First-principles data

An In atom (bonded to 6 O; 3.40 Å from the defect) at an O vacancy holding one H (charge -1; as H on metal; the missing O was bonded to 3 Ga; nearest metals Ga at 1.9 Å, Ga at 2.4 Å, Ga at 2.5 Å, Ga at 2.7 Å and Zn at 3.4 Å) in InGaZnO4 (amorphous, quench rate = 3 K/ps) was studied in LAK on r2SCAN geometries (remark: such values missed their lab check, which had only other elements; a learned potential made the glass; it may ionize in a larger cell; metals trap two of the electrons, and in HSE06 such forms are almost never as stable as charge +1), where its ¹¹⁵In nuclear quadrupole coupling constant (C_Q) equals -212 MHz.